Computed values

Zn7HgSeTe7 (Pm, #6), -1% uniaxial strain parallel to [001] by Stillinger-Weber (force field) -> strain energy per atom 0.590 meV/atom, axial stress under uniaxial loading (tensile positive) -0.660 GPa
MnVB4 (Pmmm, #47), (100) in-plane biaxial strain of +2.4% by MACE-MPA-0 (machine-learned potential) -> strain energy per atom 13.17 meV/atom, mean in-plane stress (negative in compression) 10.94 GPa
NbTa5C3 (Cm, #8), (100) in-plane biaxial strain of -2% by PET-MAD-S 1.6 (machine-learned potential) -> strain energy per atom 17.41 meV/atom, mean in-plane stress (negative in compression) -10.28 GPa
MgSi2 (R-3m), -0.8% uniaxial strain along [0001] by CHGNet 0.3.0 (machine-learned potential) -> strain energy per atom 0.315 meV/atom, axial stress under uniaxial loading (tensile positive) -0.620 GPa
KLaTiO4 (P4/nmm), -1.6% biaxial strain in the (001) plane by GGA-PBEsol -> strain energy per atom 4.050 meV/atom, mean in-plane stress (negative in compression) -2.792 GPa
3C-carborundum (F-43m, #216), (110) in-plane biaxial strain of -3% by GGA-PBEsol -> strain energy per atom 34.23 meV/atom, mean in-plane stress (negative in compression) -18.29 GPa
titanium orthosilicate (Cmmm, #65), +2.4% uniaxial strain parallel to [100] by rigid-ion Morse (force field) -> strain energy per atom 5.174 meV/atom, axial stress under uniaxial loading (tensile positive) 7.154 GPa
Ge5Si9 (R3m, #160), +1% equibiaxial strain in (10-10), other strain components zero by Tersoff (force field) -> strain energy per atom 2.852 meV/atom, mean in-plane stress (negative in compression) 2.117 GPa
stannic chloride (P2/c, #13), (001) in-plane biaxial strain of +2.4% by SevenNet-l3i5+D3(BJ) (machine-learned potential) -> strain energy per atom 1.951 meV/atom, mean in-plane stress (negative in compression) 0.444 GPa
TiZrHf2N4Br4, two-dimensional (2D) nanosheet, biaxially strained in plane by +1.5% by PET-OMat-S+D3(BJ) (machine-learned potential) -> strain energy per atom 5.909 meV/atom, mean in-plane stress (σxx + σyy)/2 (negative in compression) 2.570 N/m
TaNb3As2Bi2 (Pmm2), +4.5% uniaxial strain along [001] by WC -> strain energy per atom 14.23 meV/atom, axial stress under uniaxial loading (tensile positive) 4.827 GPa
Ba2OI2 (Ibam, #72), (001) in-plane biaxial strain of -0.75% by GGA-PBE -> strain energy per atom 0.698 meV/atom, mean in-plane stress (negative in compression) -0.338 GPa
Hg2CdTe3 (C2, #5), -1.5% uniaxial strain parallel to [100] by MACE-MPA-0 (machine-learned potential) -> strain energy per atom 0.600 meV/atom, axial stress under uniaxial loading (tensile positive) -0.368 GPa
cubic SrTiO3 (Pm-3m), +0.8% uniaxial strain along [111] by GGA-PBEsol -> strain energy per atom 0.581 meV/atom, axial stress under uniaxial loading (tensile positive) 2.238 GPa
Ta2O5 (Cmmm), +1.5% biaxial strain in the (001) plane by PET-MAD-S 1.6 (machine-learned potential) -> strain energy per atom 10.15 meV/atom, mean in-plane stress (negative in compression) 7.610 GPa
ordered Ga0.75Al0.25As (P3m1, #156), -0.75% uniaxial strain parallel to [0001] by GGA-PBEsol -> strain energy per atom 0.572 meV/atom, axial stress under uniaxial loading (tensile positive) -1.051 GPa
Al6GaAs7 (R3m, #160), [0001]–[1-100] shear strain: +1.12% by PET-MAD-S 1.6 (machine-learned potential) -> strain energy per atom 0.300 meV/atom, shearing stress 0.384 GPa
ordered Ge1.5Si1.5C (Pmm2, #25), (001) in-plane biaxial strain of +1.2% by GGA-PBEsol (remark: doubtful) -> strain energy per atom 2.371 meV/atom
ordered Hf0.5Zr0.5O2 (P-4m2, #115), -0.8% uniaxial strain parallel to [110] by MACE-MPA-0 (machine-learned potential) -> strain energy per atom 0.973 meV/atom, axial stress under uniaxial loading (tensile positive) -3.364 GPa
RbKCu2O4 (Amm2), +1.6% biaxial strain in the (001) plane by MACE-MPA-0+D3(BJ) (machine-learned potential) (remark: doubtful: it relaxed to a cell whose proportions differ from the given one's by over 8%) -> strain energy per atom 2.646 meV/atom, mean in-plane stress (negative in compression) 1.450 GPa
theta-TaN (P-6m2), -3% biaxial strain in the (0001) plane, other dimensions held by MACE-MPA-0 (machine-learned potential) -> strain energy per atom 64.44 meV/atom, mean in-plane stress (negative in compression) -34.41 GPa
stannic oxide (P6_3mc, #186), +4.5% equibiaxial strain in (0001), other strain components zero by PBE+D3(BJ) -> strain energy per atom 56.13 meV/atom, mean in-plane stress (negative in compression) 14.00 GPa
ordered GeS0.5Te0.5 (Cm, #8), (100) in-plane biaxial strain of -0.75% by DFT-LDA -> strain energy per atom 0.934 meV/atom, mean in-plane stress (negative in compression) -0.845 GPa
h-boron nitride, (0001) in-plane biaxial strain of -2.25% by rev-vdW-DF2 -> strain energy per atom 32.79 meV/atom, mean in-plane stress (negative in compression) -27.28 GPa